Calculated properties

PBEsol predicts that the band of the Si-O stretch of OH bonded to Si (mixed with the motion of the slab's own bonds; the lower in wavenumber of 2 such; one mode per cell) at the reacting site after the step O-H* + SiMe2(NMe2)2 → O-SiMe2(NMe2)* + HNMe2 on SiO₂(101) (α-cristobalite, 4.9 single silanols/nm²) (A_cell = 1.6 nm²) (remark: the product may have lower forms) has a mean length of the bonds involved in the stretch of 1.642 Å. r2SCAN+rVV10 predicts that the band of the Si-H stretch of SiH bonded to three Si (one mode per cell) at the reacting site after the step SiH4(g) → SiH3* + H* (at two neighbouring top atoms (bare Si and bare Si)) on otherwise H-terminated Si(111) (A_cell = 1.2 nm²) (remark: the product may have lower forms) has a mean length of the bonds involved in the stretch of 1.495 Å and a longitudinal Cartesian force constant between the bonded atoms of 15.8 eV/Å². r2SCAN+rVV10 gives the band of the Al-N stretch of NH2 bonded to Al and Mo (mixed with the rock of NH2 bonded to Al and Mo; wag of NH2 bonded to Al; one mode per cell) at the reacting site after the step N-H* + MoO2Cl2 → N-MoO2Cl* + HCl on AlN(10-10), with one NH2 on each top Al and one H on each top N (0.9 nm² cell) (remark: the product may have lower forms) a mean length of the bonds involved in the stretch of 1.901 Å, a longitudinal Cartesian force constant between the bonded atoms of 10.2 eV/Å² and a contrib. of named motion to band of 29 %. rev-vdW-DF2 gives the band of the O-H stretch of hydrogen-bonded OH bonded to two Ga (the 2nd highest in wavenumber of 4 such; 2 modes per cell) on hydroxylated (010)-oriented β-Ga₂O₃ surface with 5.8 × 10¹⁴ terminal and 5.8 × 10¹⁴ bridging OH per cm² (A_cell = 1.4 nm²) a mean length of the bonds involved in the stretch of 1.004 Å. PBEsol predicts that the band of the N-H stretch of hydrogen-bonded NH2 bonded to Si (one mode per cell) at the reacting site after the step N-H* + Hf(NEtMe)4 → N-Hf(NEtMe)3* + HNEtMe on β-Si3N4(0001) with 6.0 NH2 and 6.0 NH per nm² (1.5 nm² cell) (remark: the product may have lower forms) has a mean length of the bonds involved in the stretch of 1.033 Å. rev-vdW-DF2 predicts that the band of the O-H stretch of hydrogen-bonded OH bonded to two Hf (3 modes per cell) at the reacting site before the step O-H* + HfI4 → O-HfI3* + HI on HfO₂(1̄11) (monoclinic, hydroxylated, terminal OH 2.3/nm², bridging OH 2.3/nm²) (A_cell = 1.3 nm²) has a mean length of the bonds involved in the stretch of 1.012 Å. rev-vdW-DF2 predicts that the band of the O-H stretch of hydrogen-bonded OH bonded to two Al (2 modes per cell) at the reacting site before the step O-H* + HfI4 → O-HfI3* + HI on α-Al₂O₃(0001) (hydroxylated, bridging OH: 15.3 nm⁻²) (A_cell = 1.4 nm²) has a mean length of the bonds involved in the stretch of 0.986 Å.